formula  system  method  remark  Fermi level position above the CBM (pristine host, same electron density, compensating jellium) [eV]
SnO2 (P42/mnm) with Ta on 4.17% of the Sn sites (1.1×10²¹ cm⁻³)  periodic array of neutral dopants, at the undoped r2SCAN lattice, no spin-orbit coupling  HSE06 on r2SCAN geometries  not checked against measurements  1.356